PBE+D3(BJ) gives CuSb2GaS5 (space group #156) a D_calc of 5.012 g cm⁻³, an average nearest-neighbor distance ⟨d_NN⟩ of 2.553 Å, an a-axis lattice constant of 3.740 Å, a c of 14.69 Å and a mean first-shell distance ⟨R⟩ for the S site of 2.639 Å.